We ran DFT (r2SCAN) on tetragonal RuRh2Co (space group P4/mmm, #123) and found that its DOS within ~0.2 eV of EF is 0.913 states/eV per atom, its average electron speed at the Fermi level is 4.356 10⁵ m/s, its spin polarisation of the electronic states near the Fermi level is -30.72 % and its largest local magnetic moment (spin contribution) is 2.184 μ_B.